Simulation summary

Within r2SCAN, As₂PbSi [I-42d] is found to have a net magnetic moment μ of 0.00 Bohr magnetons per atom.

Within PBE, Ag₂LaO₄ [I4₁/a] is found to have a density ρ of 7.02 g/cm³, a decomposition energy (negative if stable) of 10 meV per atom, a cohesive energy (E_coh) of 4.42 eV/atom and a total DOS at the Fermi energy of 0.56 per eV per atom.